Compound, Space group, System, measured, Method, Remark, Formation energy [eV atom⁻¹]
CoNiGa₂, "P4/mmm, #123", ordered P4/mmm structure with 11% unlike-atom pairs, -, HSE06, doubtful: it includes the strain energy of another functional's geometry, -0.3
VMoWReSe₈, "Pmm2, #25", -, -, HSE06+D3(BJ), -, -0.6
MgMn₄S₄Te, "I4̄m2, #119", -, -, MS2, doubtful: it includes the strain energy of another functional's geometry, -0.8
VRh₃, "Pm3̄m, #221", -, -, r²SCAN, -, -0.4
NaLi₂AcP₂, "P3̄m1, #164", -, -, PET-OMat-S (machine-learned potential), -, -0.9
In₃BiO₇, "Cmcm, #63", -, -, mBEEF, doubtful: it includes the strain energy of another functional's geometry, -1.4
IrCo₅Ag₂, "Amm2, #38", -, -, MACE-MPA-0 (machine-learned potential), -, 0.3
La3Co2Zn2, C2/m, -, -, r²SCAN, doubtful: it includes the strain energy of another functional's geometry, -0.1
Pd₅Ag₂Se, "I4mm, #107", -, -, MS-B86bl, -, 0.0
SiSe₂ (silicon diselenide), "P6₃/mmc, #194", -, "SiSe2 (phase not stated): formation enthalpy -177.6 kJ/mol, or -0.6136 eV/atom (single crystal, 298.15 K, fluorine combustion calorimetry)", RPA@r2SCAN, doubtful: it includes the strain energy of another functional's geometry, 0.1
Co₅CuGa₄, "P4/mmm, #123", -, -, GAM, doubtful: it includes the strain energy of another functional's geometry, -0.3
LaPd, "Cmcm, #63", -, "formation enthalpy -150 kJ/mol, or -0.79 eV/atom (298 K, high temperature calorimetry)", PBEsol, -, -0.8